Computed values

According to r2SCAN+rVV10, the band of the O-H stretch of hydrogen-bonded OH bonded to Si (the lower in wavenumber of 2 such; one mode per cell) at the reacting site before the step O-H* + SiMe3(OEt) → O-SiMe2(OEt)* + CH4 on a-SiO2 (4.1 OH/nm²) (1.5 nm² cell) (remark: such values missed their lab check in r2SCAN+rVV10; one small patch, and a learned potential made the glass) has an ω_harm of 3443 cm⁻¹ and a ν̃_harm with H replaced by ²H of 2510 cm⁻¹.
At the DFT (PBEsol) level, the band of the bend of OH bonded to two Hf (the higher in wavenumber of 2 such; one mode per cell) at the reacting site before the step O-HfCl3* + H2O → O-HfCl2(OH)* + HCl (earlier: HfCl4 binds at O-H and loses Cl as HCl) on hydroxylated m-HfO2(-111) (2.3 terminal OH and 2.3 μ-OH per nm²) (1.3 nm² cell) (remark: such values missed their lab check in r2SCAN+rVV10) shows an ω_harm of 733 cm⁻¹.
At the DFT (PBEsol) level, the band of the symmetric B-Cl stretch of Cl bonded to B (mixed with the motion of the slab's own bonds; Si-B stretch of B bonded to two Cl and Si; the lower in wavenumber of 2 such; one mode per cell) at the reacting site after the step BCl3(g) → BCl2* + Cl* (at two bonded surface atoms (bare Si and bare Si)) on otherwise hydrogen-covered silicon (110) face (1.3 nm² cell) (remark: the product may have lower forms; less sure, as it couples to atoms that were held) shows an ω_harm of 426 cm⁻¹.